According to DFT (PBEsol), B4P2AsSb (P3m1) has an elastic constant C44 of 100.2 GPa, a VRH Poisson's ratio of 0.184, an empirical-model Hv of 16.97 GPa, a longitudinal wave speed cL in a polycrystal of 7.936 km s⁻¹, a transverse elastic wave velocity in the polycrystal of 4.939 km s⁻¹ and a Debye temperature from elastic constants of 679.0 K.
At the SevenNet-0 (machine-learned potential) level, ZnCu3Ca2 (R-3m) shows an elastic constant C44 of 10.91 GPa, a VRH Poisson's ratio of 0.407, a longitudinal wave speed cL in a polycrystal of 3.849 km s⁻¹, a transverse elastic wave velocity in the polycrystal of 1.523 km s⁻¹ and a Debye temperature from elastic constants of 195.0 K.
At the PET-MAD-S 1.6 (machine-learned potential) level, HfTiAsP (P63mc) shows an elastic constant C44 of 124.4 GPa, a VRH Poisson's ratio of 0.229, a longitudinal wave speed cL in a polycrystal of 5.501 km s⁻¹, a transverse elastic wave velocity in the polycrystal of 3.260 km s⁻¹ and a Debye temperature from elastic constants of 414.5 K.
According to SevenNet-l3i5 (machine-learned potential), AlZnDy (P-62m) has an elastic constant C44 of 30.86 GPa, a VRH Poisson's ratio of 0.355, a longitudinal wave speed cL in a polycrystal of 3.804 km s⁻¹, a transverse elastic wave velocity in the polycrystal of 1.805 km s⁻¹ and a Debye temperature from elastic constants of 221.6 K.
At the MACE-MPA-0 (machine-learned potential) level, SnLa2BaO6 (R-3) shows an elastic constant C44 of 31.52 GPa, a VRH Poisson's ratio of 0.298, a longitudinal wave speed cL in a polycrystal of 4.999 km s⁻¹, a transverse elastic wave velocity in the polycrystal of 2.680 km s⁻¹ and a Debye temperature from elastic constants of 342.7 K.
At the DFT (r2SCAN) level, Fe3Pt4Si (I4/mmm) (on the lattice of Fe3Co4Si) shows an elastic constant C44 of 147.4 GPa and a maximum atom-resolved spin moment of 2.861 Bohr magnetons.
At the MACE-MPA-0 (machine-learned potential) level, Be2SnGeAs4 (I-4) shows an elastic constant C44 of 44.76 GPa, a VRH Poisson's ratio of 0.267, a longitudinal wave speed cL in a polycrystal of 4.778 km s⁻¹, a transverse elastic wave velocity in the polycrystal of 2.695 km s⁻¹ and a Debye temperature from elastic constants of 321.1 K.
According to DFT (r2SCAN), Sr6CSeCl6 (P4/mmm) has an elastic constant C44 of 14.47 GPa, a VRH Poisson's ratio of 0.248, a longitudinal wave speed cL in a polycrystal of 4.459 km s⁻¹, a transverse elastic wave velocity in the polycrystal of 2.583 km s⁻¹ and a Debye temperature from elastic constants of 274.6 K.
At the PET-MAD-S 1.6 (machine-learned potential) level, Ti6Ge2Si (P-62m) shows an elastic constant C44 of 91.52 GPa, a VRH Poisson's ratio of 0.248, a longitudinal wave speed cL in a polycrystal of 6.541 km s⁻¹, a transverse elastic wave velocity in the polycrystal of 3.785 km s⁻¹ and a Debye temperature from elastic constants of 495.0 K.
According to PET-OMat-S (machine-learned potential), FeLa2Ba (R-3m) has an elastic constant C44 of 5.22 GPa, a VRH Poisson's ratio of 0.325, a longitudinal wave speed cL in a polycrystal of 2.306 km s⁻¹, a transverse elastic wave velocity in the polycrystal of 1.175 km s⁻¹ and a Debye temperature from elastic constants of 117.8 K.
According to MACE-MPA-0 (machine-learned potential), Ga5PtSc3 (P-62m) has an elastic constant C44 of 67.66 GPa, a VRH Poisson's ratio of 0.276, a longitudinal wave speed cL in a polycrystal of 4.832 km s⁻¹, a transverse elastic wave velocity in the polycrystal of 2.688 km s⁻¹ and a Debye temperature from elastic constants of 340.9 K.
At the MACE-MPA-0 (machine-learned potential) level, MoCsBr6 (R-3m) shows an elastic constant C44 of 2.47 GPa, a VRH Poisson's ratio of 0.386, a longitudinal wave speed cL in a polycrystal of 1.697 km s⁻¹, a transverse elastic wave velocity in the polycrystal of 0.732 km s⁻¹ and a Debye temperature from elastic constants of 73.10 K.